Calculated properties

| crystal | space group | functional | cell volume per atom [Å3/atom] |
|---|---|---|---|
| Zn2LiCu2Au4 | C2/m | r2SCAN | 14.8 |
| Mg2CdZnSe4 | Cm | HSE06 | 26.2 |
| Bi2Sr2O2S3 | C2/m | PBEsol | 22.2 |
| MgCdZn2Te4 | P3m1 | r2SCAN | 31.5 |
| Ca2NbN3 | C2/c | PBEsol | 15.1 |
| Ga6Te2Se3S | Cm | r2SCAN+D3(BJ) | 26.0 |
| Bi2InO4F | C2/m | HSE06 | 14.1 |
| Pb4SrSeS4 | Imm2 | PBEsol | 26.4 |